First-principles data

Compound, Space group, System, Functional, Result
ZrPbO4, I41md, "(110) slab, 9.8 Å thick film", HSE06, E_vac − E_VBM 8.60 eV
Ag3Cu, -, "film with its surfaces parallel to the (110) planes, around 8 Å thick, {100} surface in the parent cubic setting, substitutional Zn on the outermost Ag sites", GGA-PBEsol, mean nearest-neighbour distance 2.571 angstrom; height difference Δz between the highest and lowest atoms 5.686 angstrom; distance from a substituted site to the nearest host atom in the film 2.516 angstrom